DFT results

When a surface Si atom (bonded to 3 Ge, and to F of the adsorbate; 0.5 Å below the adsorbate-free surface's top heavy atom) beside reacted SiF4 (split into F3Si (on Ge) and F (on Si)) on bare Si0.5Ge0.5(100), with buckled dimers (p(2×2)) (coverage 0.82 per nm²) is calculated with r2SCAN+rVV10 (remark: one random arrangement of the alloy; other products may be lower), the shortest Si-Ge bond distance is 2.40 Å, the length of the longest silicon–germanium bond is 2.45 Å and the Si(surface)-F(adsorbate) bond distance is 1.61 Å.